LAK with a full core hole on r2SCAN geometries gives an O atom (neighbours Ga at 1.82 Å (which has 4 O), Zn at 1.99 Å (4 O), Zn at 2.07 Å (4 O), Zn at 2.10 Å (4 O)) in amorphous gallium zinc oxide with an atomic Ga:Zn ratio of 1:5 (pristine structure from quench run 5, 1 eV line broadening, absolute energy scale set by the measured peak of ZnO) (remark: such values missed their lab check; a learned potential made the glass) an O K-edge onset energy (σ = 0.25 Mb) of 532.38 eV, a spectral centroid Ec of the oxygen K-edge absorption in the range 528 to 548 eV of 538.67 eV, an O K-edge XAS peak position (1st of 3 peaks) of 534.8 eV, a hν at the 2nd of 3 O K-edge absorption maxima of 538.2 eV and an energy of the 3rd of 3 absorption maxima at the oxygen K edge of 545.7 eV.
DFT-r2SCAN predicts that an O atom (bonded to 2 In and 1 Ga; 3.20 Å from the defect) at an O vacancy with one H 3.5 Å away (charge -1; as H on metal; the missing O was bonded to 2 In and 1 Ga; the metals nearest to the vacant site are In at 1.7 Å, In at 1.8 Å, In at 2.1 Å, In at 3.0 Å and In at 3.6 Å) in amorphous InGaZnO_x (In/Ga/Zn molar ratio 4/1/1) (remark: not checked against measurements; a learned potential made the glass; it may ionize in a larger cell; metals trap two of the electrons, and in HSE06 such forms are almost never as stable as charge +1; without the cell's charged background, about 0.2 eV higher per unit of positive charge; with the core hole its sign may differ) has an initial-state ΔBE(O 1s) vs. the O mean in the defect-free film of -0.28 eV and a change in the atom's initial-state O 1s binding energy on introducing the defect of 0.05 eV.
DFT-HSE06 gives interstitial O near the interface of SiO2 on the polar faces of Al0.25Ga0.75N (0.5 Å into the amorphous SiO2 from interface 2, the N face, (000-1), of Al0.25Ga0.75N against SiO2, bonded to 1 Ga + 1 Si at charge +2, bonded to 1 Ga + 1 Si at charge -2, Fermi level at the VBM of Al0.25Ga0.75N, against O2 molecules) (remark: one site in one model; its depth differs with its charge; not checked against measurements) a defect formation energy in charge state -1 of 3.64 eV.
HSE06 ΔSCF on r2SCAN+rVV10 geometries predicts that a surface Zn atom (bonded to 4 O; 1.3 Å below the adsorbate-free surface's top heavy atom) beside intact adsorbed HCOOH on hydroxylated wurtzite ZnO(0001), with 5.6 bridging OH per nm² (coverage 0.92 per nm²) (remark: the slab has an unscreened polarization field; the slab's own field lowers the top's lines by roughly 0.2 eV against the substrate's; at best metastable, as a reacted form is lower; a bond of the surface opens) has a Zn 2p3/2 core-level shift with respect to the substrate line of 0.79 eV.
DFT-HSE06 predicts that a silicon substitutional on gallium next to a lithium substitutional on gallium (Si_Ga–Li_Ga) in gallium(III) nitride (GaN) (charge +1, spin 1, about C1 symmetry, nucleus: N with 3 Ga at 1.94 to 1.95 Å and 1 Li at 2.31 Å, with the most spin, mean of 2 alike) has a principal component of A(¹⁴N) with the smallest absolute value of -4.25 MHz, a principal component of A(¹⁴N) with the second-largest magnitude of -4.65 MHz, a largest-magnitude principal value of the ¹⁴N hyperfine tensor of 48.5 MHz and a core-polarization contribution to the ¹⁴N isotropic hyperfine coupling constant of -18.0 MHz.
r2SCAN+rVV10//rev-vdW-DF2 predicts that the reaction Ni(iPr-dad)2(g) + 4 H2(g) → Ni(s) + 2 CH3CHCH2(g) + 4 HCN(g) + 6 CH4(g) (iPr-dad: 1,4-diisopropyl-1,4-diazabutadiene) (remark: this method missed its lab check, putting depositions too far uphill) has a ΔE_elec of reaction of 2.80 eV, a thermodynamic driving force as ΔG of reaction at 200 °C, each gas at 1 bar of -3.37 eV, a thermodynamic driving force as ΔG of reaction at 300 °C, each gas at 1 bar of -4.62 eV and a thermodynamic driving force as ΔG of reaction at 400 °C, each gas at 1 bar of -5.83 eV.
rev-vdW-DF2 predicts that a cluster of 4 Mo atoms on the bare monoclinic WO₃(001) surface (most stable configuration found, no reaction with the surface) (remark: the same calculation in r2SCAN+rVV10 missed its lab check; an atom lies within the surface; may include a change of the surface itself; includes a change of depth between the clusters; rests on an intact structure that is metastable against reacting with the surface) has a reaction energy for cluster(N) → cluster(N−1) + isolated adatom, all adsorbed of -0.10 eV.
r2SCAN on HSE06 geometries predicts that S on O's site next to Ti on Hf's site in monoclinic HfO2 (P21/c) (charge +1, spin 1/2, on the O site with 3 Hf at a mean 2.08 Å, about C1 symmetry, nucleus: Hf with 6 O at 2.07 to 2.19 Å and 1 S at 2.49 Å, 2.49 Å from the atom with the most spin) (remark: this charge is never the stable one; the isotropic part lacks core polarization) has a Hf-177 isotropic HFCC of -14.6 MHz and a dipolar ¹⁷⁷Hf hyperfine coupling constant T (A∥ = a_iso + 2T) of -0.82 MHz.
r2SCAN ΔSCF predicts that a sodium substitutional on magnesium next to an aluminum substitutional on magnesium (Na_Mg–Al_Mg) in magnesia (MgO) (charge 0, atom: O with 1 Al at 1.94 Å, 4 Mg at 2.02 to 2.27 Å and 1 Na at 2.22 Å, 1.9 Å from the defect) (remark: such values missed their lab check) has a ΔBE(O 1s) vs. defect-free bulk of 0.02 eV, an initial-state contribution to the O 1s core-level shift relative to the perfect crystal of 0.00 eV and a final-state term of the O 1s CLS (referenced to the defect-free bulk) of 0.02 eV.
rev-vdW-DF2 gives the reaction Sc(Me-amd)3* → Sc(CH3NC(CH3)NCH2)(Me-amd)2* + H* on Al/Sc-terminated Al3Sc(111) precovered with 6.9 CH3 per nm² (2.03 nm² cell, Me-amd: N,N'-dimethylacetamidinate) (remark: this method missed its lab check on clean surfaces' barriers; it binds differently on the clean surface) a difference in gas-referenced transition-state energy between the covered and clean surfaces (covered − clean) of 2.32 eV.
DFT-r2SCAN predicts that Ge-doped MgZnO₂ (Pmc2₁), 6.25% Ge_Mg, 1.3×10²¹ cm⁻³ (periodically doped ordered alloy, neutral impurities, r2SCAN cell parameters from before doping, excluding SOC) (remark: not checked against measurements; one dopant per cell can't show mixed charge states) has a ratio of free-carrier concentration in the host bands to dopant concentration of 0.00.
DFT-PBEsol predicts that the [1̄21̄0]-oriented step edge on the (101̄0) face of cobalt (Co) (P6₃/mmc) (one-layer step derived from non-reconstructed vicinal (404̄1), 15.8 Å terraces capped by a narrowly spaced plane pair, second most energetically favorable edge termination at the PBEsol level, its lowest-coordination site being Co with 6 nearest neighbors, results for the Co atom having 11 neighbors inside a 2.92 Å radius) has a displacement u⊥ from the bulk lattice site (normal to the vicinal plane, positive outwards) of -0.03 Å, an average bond length change relative to bulk of -1.0 %, a centre of the occupied d band (εd − EF) of -2.28 eV and a magnetic moment on the atom of 1.59 μ_B.
DFT-r2SCAN gives an In atom (with a share of the trapped electrons; neighbours O at 2.09, 2.14, 2.16 and 2.33 Å; nearest metal In at 2.95 Å; 2.38 Å from the defect) at an O vacancy holding one H (charge -1; as H on metal; the missing O was bonded to 3 In; nearest metals In at 1.8 Å, In at 2.1 Å, In at 2.4 Å, In at 3.4 Å and In at 3.6 Å) in amorphous indium zinc oxide with an atomic In:Zn ratio of 5:1 (remark: such values missed their lab check, which had only other elements; a learned potential made the glass; it may ionize in a larger cell; metals trap two of the electrons, and in HSE06 such forms are almost never as stable as charge +1; the sign means little, as η is near 1) a C_Q(¹¹⁵In) of 160 MHz and an EFG asymmetry parameter η of 0.95.
G0W0@ωB97X-D3(BJ)//ωB97X-D3(BJ) predicts that gaseous InCl(NEtMe) (name: chloro(ethylmethylamido)indium) (remark: not checked against measurements) has a binding energy of occupied level 25 counted down from the HOMO, degenerate levels counted once of 24.6 eV, a binding energy of occupied level 26 counted down from the HOMO, degenerate levels counted once of 28.0 eV and a binding energy of occupied level 27 counted down from the HOMO, degenerate levels counted once of 28.9 eV.
r2SCAN+rVV10 predicts that the band of the rock of CH3 bonded to Si (mixed with the antisymmetric Si-C stretch of CH3 bonded to Si; the 4th highest in wavenumber of 4 such; one mode per cell) at the reacting site after the step O-H* + SiMe3Cl → O-SiMe2Cl* + CH4 on α-cristobalite SiO₂(101) slab bearing 4.9 single silanols (≡Si-OH) per square nanometer of surface (cell area 1.6 nm²) (remark: not checked against measurements; the product may have lower forms) has an integrated IR absorption intensity per cell, polarised along the surface normal of 0.4 km/mol.
r2SCAN on r2SCAN+rVV10 geometries gives a Cl atom (bonded to P; one of 3 alike) of intact adsorbed PCl3 on O(2×2)/Ru(0001) surface with hcp-site O at 1/4 ML coverage (0.99 nm⁻² coverage) (remark: at best metastable, as a reacted form is lower) an initial-state Bader charge of Cl (no core hole) of -0.53 e, a net Bader charge of the core-ionized chlorine atom, core-hole charge included of 0.03 e and a gain in QTAIM electron population of the adsorbate due to the core hole (exaggerates the charge transfer) of 0.66.
CCSD(T)//ωB97X-D3(BJ) predicts that the gas-phase dissociation CuCp(N2) → CuCp + N2 (remark: not checked against measurements; some of this molecule's thresholds have a large triples correction) has a bond strength (BDE, 0 K) of 1.24 eV.
DFT-r2SCAN predicts that Ru at the Σ7 (321)[-111] symmetric tilt grain boundary in fcc Rh (substituting for Rh 0.5 Å from the boundary plane, one solute atom per 0.81 nm²) (remark: this method missed its lab check) has a solute binding energy relative to a substitutional site in bulk Rh, negative if bound of -0.05 eV.
PBE0-D3(BJ)/SMD//B3LYP-D4 predicts that HF-induced Si-Cl cleavage in Si(SiH₃)₃-Cl (halogen-etched Si cluster model, aqueous) (microsolvated with 1 extra H2O, 1 mol·L⁻¹ etchant, associative (via adduct)) (remark: this method missed its lab check; the change with temperature is unreliable) has a log₁₀(k_TST/s⁻¹) per bond (80 °C, [etchant] = 1 M) of 4.0.
DFT-r2SCAN gives a Ga atom (bonded to 5 O; 2.89 Å from the defect) at interstitial H (charge +1; as a hydroxyl; nearest metals Ga at 2.5 Å, Ga at 2.6 Å, Ga at 2.8 Å, Ga at 2.9 Å and In at 3.1 Å) in amorphous indium gallium oxide with an atomic In:Ga ratio of 1:2 (remark: such values missed their lab check; a learned potential made the glass; includes a lasting rearrangement of the glass) a nuclear quadrupole coupling constant C_Q of ⁷¹Ga of 11.2 MHz and an EFG asymmetry parameter η of 0.81.
DFT-r2SCAN gives Ti substituted for Si at the (211) twin boundary of C11b-type MoSi₂ (Si substitutional site, 2.5 Å off the boundary plane, 1 solute/0.85 nm²) (remark: not checked against measurements) an energy of the segregated solute minus that of the solute on a substitutional site in bulk MoSi₂ of -0.58 eV.
harmonic transition-state theory on optB88-vdW//rev-vdW-DF2 gives the reaction MoH2Cp2* + H* → MoH2(Cp)* + CpH* on Si-terminated Mo5Si3(110) (remark: the same calculation in rev-vdW-DF2 missed its lab check on barriers; the path may rise further; only an estimate, as no saddle converged) a log10 k_fwd (s⁻¹ per site, unit coverages) at 200 °C of 0.1, a log10 k_fwd (s⁻¹ per site, unit coverages) at 300 °C of 2.6, a log10 k_fwd (s⁻¹ per site, unit coverages) at 400 °C of 4.4 and a log10 kb (s⁻¹ per site, unit coverages) at 300 °C of -10.7.
DFT-HSE06 predicts that Si-site Au complexed with H in the vicinity of the Si(001)–SiO₂ interface (located in Si, interface 1 at a distance of 3.6 Å) (remark: one site in one model) has a net magnetic moment (spin only) in charge state -2 of 0.00 μ_B.
PBE0-D3(BJ)/SMD//B3LYP-D4 predicts that the HF-mediated oxidation of the Si-H linkage of cluster SiH₂(GeH₃)-H (SiGe model) by H₂O₂ in H2O (extra explicit H2O: 3, etchant: 1 M and preassociated, oxidation: multistep) (remark: this method missed its lab check; the change with temperature is unreliable) has a lg(k/s⁻¹) per bond from Eyring theory at 80 °C and c(preassociated etchant) = 1 mol/L of -7.0.
DFT-r2SCAN predicts that a single CuInP₂S₆-type layer of CuYP₂Se₆ (nonpolar reference, fully relaxed) (remark: not checked against measurements) has an E_rel (reference: polar phase) of 101.08 meV per 10-atom cell.
r2SCAN+rVV10 gives single Ti atom on freestanding monolayer 1H-MoTe₂ with an O_Te substitutional defect in the upper face (remark: this method missed its lab check; at its deepest site the atom has taken the place of one Mo, which it pushed off) a depth of the deepest binding site below the free-atom energy (positive if bound) of 5.19 eV, a formation energy at the most stable site, referenced to bulk Ti of -0.32 eV and an energy at the most stable site relative to an adatom on the pristine sheet of -3.37 eV.
PBEsol + non-self-consistent spin-orbit coupling on rescaled r2SCAN geometries gives a free-standing (100) nanofilm (thickness 0.79 nm) of platinum dialuminide (PtAl₂) (Fm3̄m) (5 atomic layers, symmetric Al termination) a DOS at EF of 0.427 states/(eV atom).
DFT-r2SCAN predicts that B on Si's site next to La on Hf's site in HfSiO4 (I41/amd) (charge -1, Cs symmetry, local vibrational mode: the highest of 2, in a phonon gap) (remark: its lab check passed, but had no case like this) has a harmonic vibrational frequency of 743 cm-1 and an ω_harm (defect B: ¹¹B → ¹⁰B) of 769 cm-1.
CCSD(T)//ωB97X-D3(BJ) gives the gas-phase dissociative ionization e⁻ + V(NtBu)H3 → V(NtBu)H2 + H⁺ + 2 e⁻ (remark: not checked against measurements; some of this molecule's thresholds have a large triples correction) a thermochemical threshold Eth(0 K) of 16.12 eV.
transition-state theory on ωB97M-V//r2SCAN+rVV10 predicts that the ligand transfer F* + SiCl4 → Cl* + SiFCl3, which hands Cl to a top Hf atom (originally bonded to 6 F; already with 2 Cl in place of as many F) on HfF₄ (100) (1.52 nm² surface cell) (remark: r2SCAN+rVV10 missed its lab check on barriers) has a common logarithm of the reaction frequency per free site in s⁻¹ at 150 °C, gas supplied at 1 Torr of -11.1, a common logarithm of the reaction frequency per free site in s⁻¹ at 250 °C, gas supplied at 1 Torr of -9.0, a common logarithm of the reaction frequency per free site in s⁻¹ at 350 °C, gas supplied at 1 Torr of -7.5, a log10 of the surface reaction rate constant in s⁻¹ at 150 °C, from the adsorbed state of -4.1, a log10 of the surface reaction rate constant in s⁻¹ at 250 °C, from the adsorbed state of -1.3 and a log10 of the surface reaction rate constant in s⁻¹ at 350 °C, from the adsorbed state of 0.6.
rev-vdW-DF2 gives AlH(CH3) adsorbed on Al-terminated θ-CuAl2(001) precovered with 3.8 (Cp) per nm² (surface cell area 1.83 nm²) (remark: this method missed its lab check on clean surfaces; the surface itself rearranges; an adsorbed state may be short-lived; the search may have missed a lower arrangement of the layer; the clean surface's cell may differ in width) a shift in adsorption energy vs. the clean surface (positive if weaker) of 1.13 eV.
HISS + transition-state theory with r2SCAN prefactors gives interstitial hydrogen in amorphous indium gallium zinc oxide (In:Ga:Zn = 3:1:1) (independent structural model 8 with 168 atoms) (remark: a learned potential made the glass; the activation energy is too high, to judge by measurements) a log₁₀(D / cm² s⁻¹) in charge state +1 at 100 °C of -20.4, a log₁₀(D / cm² s⁻¹) in charge state +1 at 200 °C of -16.3, a log₁₀(D / cm² s⁻¹) in charge state +1 at 300 °C of -13.5 and a log₁₀(D / cm² s⁻¹) in charge state +1 at 400 °C of -11.6.